Computed values

crystal, space group, case, method, remark, result
clean (0001) surface of ruthenium, -, "surface Ru atom (bonded to 9 Ru, and to C and S of the adsorbate; 0.2 Å above the adsorbate-free surface's top heavy atom) beside reacted thiophene (rearranged), coverage 0.99 × 10¹⁴ cm⁻²", r2SCAN+rVV10, other products may be lower, shortest bond length Ru-Ru 2.66 Å; longest bond length Ru-Ru 2.83 Å; bond length Ru-C (to the adsorbate) 2.05 Å; bond length Ru-S (to the adsorbate) 2.35 Å
Ir, Fm-3m, "cleavage through a sheet of interstitial H in the (111) plane, 3.91 H per nm² or 1 per 4 primitive cells of the plane, neutral cell, cut between atomic planes 2.22 Å apart", RPBE on rescaled r2SCAN geometries, -, "change in the relaxed work of separation per H atom (its segregation energy from the crystal to the new surface, negative if it embrittles) -1.50 eV; relative change in the relaxed work of separation (from the pure crystal's) -22.1 %"
gas-phase abstraction Cu(iPr-amd) + CH3 → Cu(CH3CH(CH3)NC(CH3)NC(CH3)CH3) + CH4, -, "iPr-amd: N,N'-diisopropylacetamidinate", PW6B95-D3(BJ)//ωB97X-D3(BJ), the same calculation in ωB97M-V missed its lab check on transition metals' reaction enthalpies, reaction enthalpy at 298 K -113.4 kJ/mol
amorphous InGaZnO4 (cooled at 3 K/ps), -, metal atom (of those within 4 Å) whose 1s level changes most at interstitial H (charge +1), LAK ΔSCF on r2SCAN geometries, not checked against measurements; a learned potential made the glass; most sites include a lasting rearrangement of the glass, scatter (1σ) of the core-level Zn 2p binding-energy shift (over 6 sites where that is Zn) 0.36 eV
the reaction Ti(CH3CH(CH3)O)2* + H* → Ti(CH3CH(CH3)O)* + CH3CH(CH3)OH* on Al-terminated γ-TiAl(110), -, -, optB88-vdW//rev-vdW-DF2, this method puts whole depositions too far uphill, reaction energy (each species adsorbed separately) 2.09 eV
F penetration into Rh(111), -, "1.8 F atoms/nm², from its most stable site on the surface to that 2.15 to 4.3 Å deep", RPBE + harmonic transition-state theory on rescaled rev-vdW-DF2 geometries and vibrations, not checked against measurements; the saddle leads to a state with a displaced host atom, log10 of the rate constant in s⁻¹ (200 °C) -58.0; log10 of the rate constant in s⁻¹ (300 °C) -45.8; log10 of the rate constant in s⁻¹ (400 °C) -37.3
Rh in place of one Si atom 0.5 Å below the Si-terminated tetragonal MoSi2(112) surface, -, -, r2SCAN+rVV10 on rescaled rev-vdW-DF2 geometries, "the same calculation in rev-vdW-DF2 missed its lab check on pure metals; metastable, as a structure with a displaced host atom lies lower", "substitution energy (Rh taken from solid Rh, Si returned to solid Si) 0.17 eV; segregation energy (from the like site 4.4 Å deep, negative if this site is favored) -2.43 eV"
gaseous RuCl3, -, -, PBE0-D3(BJ), -, energy of the sextet relative to the quartet 29.3 kJ/mol; energy of the doublet relative to the quartet 43.4 kJ/mol
TaIrSi, Pnma, "relaxed using the r2SCAN functional, b the shortest axis and c the longest", r2SCAN+SOC + Boltzmann transport with a constant mean free path, the same calculation in r2SCAN missed its lab check, apparent carrier density from the size of the mean Hall coefficient at 295 K 1.45 ×10²² cm⁻³; Hall mobility at 295 K per nm of mean free path 0.813 cm²/(V s)
adsorbate-free Si(100) with buckled Si-Si dimers in a p(2×2) arrangement, -, "C atom (in C6H16NSi; bonded to 3 H and C; one of 4 alike) of reacted SiH3(NiPr2) (split into C6H16NSi (on Si) and H (on Si)), coverage 0.85 × 10¹⁴ cm⁻²", PBEsol ΔSCF on r2SCAN+rVV10 geometries, "its lab check passed, but had no case like this; other products may be lower", "core-level C 1s binding energy (from the vacuum level of the adsorbate-free surface, calibrated to one measured line) 290.41 eV"
gaseous Rh(N2), -, name: (dinitrogen)rhodium, ωB97M-V//ωB97X-D3(BJ), -, Rh 4d share of the extra electron's orbital in the relaxed anion 99 %; root-mean-square radius of the extra electron's orbital in the relaxed anion 1.0 Å
silicon carbodiimide nitride, Aea2, "Cl_N defect, at the 8b Wyckoff position with 1 C nearest neighbours, average distance 1.21 Å", HSE, -, "distance from the Cl atom to its nearest neighbour, C (charge +2) 1.57 Å; displacement of the Cl atom from the lattice site (charge +2) 1.65 Å; distance from the Cl atom to its nearest neighbour, Si (charge 0) 2.04 Å; displacement of the Cl atom from the lattice site (charge 0) 0.67 Å"
titanium trialuminide, I4/mmm, "Fe_Al defect, most favorable crystallographically distinct site", PBEsol on r2SCAN geometries, not checked against measurements, solution energy (against bulk Fe and bulk Al) 1.29 eV
the aqueous cleavage of the Si-H bond of Si(OSiH3)3-H (a cluster model of silicon's native oxide) by acid hydrolysis with H3O⁺, -, "3 further explicit waters, etchant at 1 mol/L, associative path", ωB97M-V/SMD//B3LYP-D4, "this method missed its lab check; probably too high, as the hydronium must stay beside the bond", "Gibbs energy barrier at 25 °C (largest rise from the reactants or any minimum reached first) 141.2 kJ/mol; log10 of the Eyring rate per bond in s⁻¹ (25 °C, 1 mol/L of etchant) -11.9; log10 of the second-order Eyring rate constant per bond in L mol⁻¹ s⁻¹ (25 °C, dilute limit) -11.9"
interstitial C at the coincidence interface of tetragonal MoSi2(110) with Ru(0001), -, "1 solute per 1.24 nm², 7:19 surface unit cell match, twist angle 4.2°, Ru strain 1.6% and 1.3%", GGA-PBEsol, "the same calculation in r2SCAN missed its lab check; an idealized interface, with no sites tried inside the Ru; the conductor would break within itself first", Rice-Wang change in the work of separation per solute atom (negative if embrittling) (solute on the Ru fracture surface) -0.85 eV
"SiMe3(OMe) adsorbed on TiN(111), with a full layer of NH in the places of the next N", -, 1.08 intact molecules per nm², r2SCAN+rVV10, not checked against measurements; an idealized termination, adsorption energy (negative if bound) -0.54 eV
rock salt Al0.75Sc0.25N with Gd on 2.08% of the cation sites, -, "stress-free, one quasi-random Al35Sc12GdN48 cell", r²SCAN, the same calculation in HSE06 missed its lab check; 4f levels left out, theoretical band gap (counting any defect levels) 1.77 eV
"F adsorbed on clean Ge(100)-p(2×2) with tilted dimers, 7.8 atoms/nm²", -, cell area 1.28 nm², r2SCAN+rVV10, "a rebuilt layer, which a real surface needn't reach", mean Bader charge (added F bonded to 1 Ge) -0.69 e; mean F-Ge bond length (added F bonded to 1 Ge) 1.725 Å
bimolecular gas-phase addition step CH3OH + MoOCl4 → Mo(CH3O)(OH)Cl4, -, -, PBE0-D3(BJ)//ωB97X-D3(BJ) (ωB97X-V for some structures), not checked against measurements, "activation enthalpy at 298 K (from separated reactants, singlet path) 80.3 kJ/mol"
wurtzite GaN co-doped with Be (16.7% of cation sites) and Sn (16.7% of cation sites), -, "σ = 0, Ga32Be8Sn8N48 SQS (one configuration), lowest path found for P reversal of 48 f.u., no constraint on the path", HSE06 on r2SCAN+rVV10 geometries, not checked against measurements, switching barrier 91.3 meV per formula unit
amorphous Si3N4 with 4.3 NH2 and 4.3 NH per nm², -, "tricarbonyl(2,3-dimethylbutadiene)ruthenium adsorbed on a full inhibitor layer of acetic acid (bound by AcOH + NH2* → C2H3O2* + NH3; 4.3 per nm²), 1.16 nm² cell", transition-state theory on rev-vdW-DF2//r2SCAN+rVV10, not checked against measurements; one patch of a glass that a learned potential made; the slab has a lower form; with estimated vibrations, log10 of the rate constant of molecular desorption in s⁻¹ (150 °C) 12.5
SO2 adsorbate on a substrate-free MoS2 monolayer, -, 0.72 intact molecules per nm², r2SCAN+rVV10, not checked against measurements, adsorption energy (negative if bound) -0.24 eV
amorphous oxide of In and Ga in the atomic ratio 1:1, -, "O atom (bonded to 1 In and 2 Ga at 1.85 to 2.19 Å), sample 1, generated by quenching, no defect introduced", r2SCAN with semicore states, such values missed their lab check; a learned potential made the glass, quadrupole coupling C_Q of ¹⁷O 5.98 MHz
wurtzite Al0.75Sc0.25N with Ga on 16.7% of the cation sites, -, "(0001) film at 0% biaxial strain, one quasi-random Al28Sc12Ga8N48 cell, single domain", r2SCAN+rVV10, not checked against measurements, "piezoelectric constant e33 2.02 C/m²; piezoelectric constant e31 -0.67 C/m²; piezoelectric constant e15 -0.28 C/m²; piezoelectric constant e31,f of a clamped film -1.66 C/m²"
Si4O5N2 on Si(001), -, "Si atom (bonded to 1 O at 1.64 Å, 2 N at 1.73 to 1.76 Å and 1 Si at 2.52 Å; 1.4 Å from the defect's centre; 5.0 Å into the amorphous Si4O5N2 from the interface) at an O vacancy (charge 0; 4.8 Å into the amorphous Si4O5N2 from the interface) in a stack", PBEsol ΔSCF on HSE06 geometries, atoms' shifts narrowly missed their lab check; one small model of the interface; the frozen core made Si's shifts 12% too large in test molecules, core-level Si 2p binding-energy shift (relative to the same atom without the defect) -0.61 eV; initial-state part of the Si 2p shift (relative to the same atom without the defect) -0.10 eV; final-state (screening) part of the Si 2p shift (relative to the same atom without the defect) -0.51 eV
wurtzite AlN(0001) film sandwiched between Al-terminated CoAl(001) electrodes under short-circuit conditions, -, "8 cation planes thick, CsCl-type CoAl strained to fit the film, abrupt single-domain model, at the interface that the polarization points toward", r2SCAN+rVV10, not checked against measurements, areal density of contacts from the film's Al to the electrode's Al 10.3 per nm²; shortest length of contacts from the film's Al to the electrode's Al 2.70 Å; mean length of contacts from the film's Al to the electrode's Al 2.76 Å
otherwise bare InP(001)-(2×4) with surface heterodimers, -, "reaction H* + H* → H2(g) (recombinative desorption) at the two atoms of one dimer (In-H and P-H), surface supercell of 2.77 nm²", transition-state theory on HSE06-D3(BJ)//r2SCAN+rVV10, r2SCAN+rVV10 missed its lab check on barriers, log10 of the rate constant of crossing the barrier in s⁻¹ (400 °C) 3.1; log10 of the rate constant of crossing the barrier in s⁻¹ (550 °C) 4.9; log10 of the rate constant of crossing the barrier in s⁻¹ (700 °C) 6.2
formation of the Ru(O2CH)2⁺/O2CH⁻ ion pair in electron collisions with free Ru(O2CH)3 molecules, -, -, r2SCAN-D4//ωB97X-D3(BJ), not checked against measurements, thermochemical threshold energy at 0 K 8.50 eV
(0001) surface of 4H-SiC with every top-layer Si atom terminated by a single OH, -, "C atom (bonded to 3 H and C; one of 3 alike) of intact adsorbed AlEt3, coverage 1.02 × 10¹⁴ cm⁻²", PBEsol ΔSCF on r2SCAN+rVV10 geometries, "its lab check passed, but had no case like this; an idealized termination", "core-level C 1s binding energy (from the vacuum level of the adsorbate-free surface, calibrated to one measured line) 288.72 eV; core-level C 1s binding-energy shift (relative to the substrate's own line) 0.85 eV"
a-SiO2 surface at a coverage of 4.1 OH/nm², -, "band of the Si-O stretch of OH bonded to Si (mixed with the bend of OH bonded to Si; the higher in wavenumber of 2 such; one mode per cell) at the reacting site after the step O-H* + SiMe3Cl → O-SiMe3* + HCl, simulation cell of 1.5 nm²", GGA-PBEsol, "one small patch, and a learned potential made the glass; the product may have lower forms", mean length of the stretching bonds 1.603 Å
SiSiSi adsorbed on the Mo (321) facet, -, -, RPBE//rev-vdW-DF2, the same calculation in rev-vdW-DF2 missed its lab check; an adsorbate's atoms are at most weakly bonded to each other, formation energy (against SiH4(g) and H2(g)) -4.31 eV
surface reaction CH3C(CH3)CH3(a) → CH3C(CH2)CH3(a) + H(a) on the N termination of ε-TaN(10-11), -, -, optB88-vdW//rev-vdW-DF2, not checked against measurements, reaction energy (each species adsorbed separately) -1.13 eV